{"compound": "glassy InGaZnO4", "system": "O atom (bonded to 1 In, 1 Ga and 2 Zn; 3.22 Å from the defect) at an O vacancy (charge +2; the missing O was bonded to 2 Ga and 1 Zn; nearest metals Ga at 2.3 Å, Zn at 2.6 Å, Ga at 3.0 Å, Ga at 3.4 Å and Zn at 3.4 Å)", "method": "r2SCAN meta-GGA", "remark": "not checked against measurements; a learned potential made the glass; without the cell's charged background, about 0.2 eV higher per unit of positive charge; with the core hole its sign may differ", "initial-state ΔBE(O 1s) vs. the O mean in the defect-free film [eV]": 0.76, "initial-state oxygen 1s core-electron binding energy minus that of the same atom without the defect [eV]": -0.03}